{"compound": "tetragonal Mo4Ta5Hf", "space_group": "P4/mmm, no. 123", "system": "(101) slab, film thickness 9.5 Å", "method": "MACE-MPA-0 (machine-learned potential)", "E_surf [J m⁻²]": 2.92}
{"compound": "tetragonal Zn3Hg2S4Se", "space_group": "I-4m2, no. 119", "system": "(100) slab, film thickness 7.9 Å", "method": "LDA", "remark": "doubtful: it includes the strain energy of another functional's geometry", "E_surf [J m⁻²]": 0.54}
{"compound": "hexagonal Al2Sr", "space_group": "P6/mmm, no. 191", "system": "(11-20) slab, film thickness 11.6 Å", "method": "PBEsol", "remark": "doubtful: the reference from which the result counts may be unsound", "E_surf [J m⁻²]": 1.11}
{"compound": "tetragonal Sc4CNO2", "space_group": "I4/mmm, no. 139", "system": "(100) slab, film thickness 11.2 Å", "method": "r2SCAN", "E_surf [J m⁻²]": 1.21}